MnP-type nickel monosilicide, (101)-oriented single crystal, current direction [010], completely diffuse boundary scattering at the surfaces
functional: r2SCAN + a Boltzmann size-effect model
remark: not checked against measurements; its bulk resistivity comes from a calculation that missed its lab check
thin-film resistivity at 295 K (5 nm thick): 20.8 μΩ cm
thin-film resistivity at 295 K (10 nm thick): 15.4 μΩ cm
thin-film resistivity at 295 K (20 nm thick): 12.3 μΩ cm

hcp zinc (P6_3/mmc), single-crystalline, (11-20) top surface, in-plane current with I ⟂ [1-100], specularity parameter p = 0 at all surfaces
functional: r2SCAN + a Boltzmann size-effect model
thin-film resistivity at 295 K (5 nm thick): 14.6 μΩ cm
thin-film resistivity at 295 K (10 nm thick): 11.2 μΩ cm
thin-film resistivity at 295 K (20 nm thick): 9.36 μΩ cm